Simulation summary

Formula & Symmetry & Case & Theory & Result \\
\hline
monoclinic Bi6Cl5CuHf6S19 & P21/m & - & r2SCAN+rVV10 & bulk modulus 32 GPa \\
tetragonal indium rhenium oxide (InReO5) & I-4 & - & DFT-r2SCAN & energy of formation -1.67 eV/atom \\
tetragonal Hf-Pt-Al compound HfPt5Al & P4/mmm & (112) surface plane & DFT-r2SCAN & surface energy 1.98 J/m2 \\
CsLi3Ni10Te2O18 & C2/m & - & r2SCAN+U & energy of formation -1.41 eV/atom \\
cubic Pd-Cu-Ag compound Pd2CuAg & Fm-3m & - & DFT-r2SCAN & density 10.80 g/cm³; energy above competing phases 80 meV/atom; cohesive energy 3.76 eV/atom; states at Fermi level 0.34 per eV per atom \\
orthorhombic potassium copper hafnium sulfide (KCuHfS3) & Cmcm & - & r2SCAN+rVV10 & net moment 0.00 μB/atom \\
trigonal strontium niobium fluoride (Sr3Nb6F20) & P-3m1 & - & DFT-r2SCAN & shear modulus 13 GPa; Young's modulus 34 GPa \\
tetragonal Zr-V-Bi compound ZrVBi & I4/mmm & (001) surface plane & r2SCAN+rVV10 & surface energy 0.66 J/m2 \\
monoclinic calcium lanthanum hafnium oxide (Ca3LaHf4O12) & Pm & (001) surface plane & DFT-r2SCAN & surface energy 1.29 J/m2 \\
Ni2BeAl & Fm-3m & - & DFT-r2SCAN & net moment 0.00 μB/atom \\
Sc3Ir2Au2 & I4/mmm & - & DFT-r2SCAN & energy of formation -0.95 eV/atom \\
monoclinic Pt-In-Ga compound Pt2InGa & P21/m & slab: large & RPBE & adsorption energy of H by RPBE -0.06 eV; adsorption energy of S by RPBE 0.00 eV \\